Computed values

According to PBEsol, NaYPb2O6 (P4/mmm) (at 4 GPa) has a theoretical E_gap of 0.00 eV. At the PBE0+D3(BJ)-ATM level, Hg4ZnS5 (R3m) shows a theoretical E_gap of 1.25 eV. At the MS2 level, cadmium thiogallate (CdGa2S4) shows a theoretical E_gap of 2.65 eV. In experiments on CdGa2S4 (I-4), the band gap is 3.4 eV (indirect, optical absorption). At the PBE0@PBE level, HfZr2O6 (C2) shows a theoretical E_gap of 6.88 eV. At the HSE06@PBE level, Zn2SnO4 (dizinc stannate) (Pbam) (-0.5% biaxial strain in the (001) plane) shows a theoretical E_gap of 3.05 eV. At the optB88-vdW level, GaAl2P2As (P3m1) shows a theoretical E_gap of 1.36 eV. At the revPBE level, Co3PdFe3 (R3) shows a theoretical E_gap of 0.00 eV. According to r2SCAN+rVV10, AlBN2 (R3) has a theoretical E_gap of 2.60 eV. At the PBEsol level, ordered Mg0.5Cd0.5F2 (Cmmm) (+1% biaxial strain in the (001) plane) shows a theoretical E_gap of 4.07 eV. At the AM05 level, NaNiO2 (sodium nickel dioxide) (P21/c) shows a theoretical E_gap of 0.00 eV. According to PBE, Cr5Te8 (C2/m) (+2% biaxial strain in the (001) plane) has a theoretical E_gap of 0.00 eV. According to GW (G0W0@PBE), Sr2H3I (P-3m1) (+2% uniaxial strain along [1-100]) has a theoretical E_gap of 3.67 eV.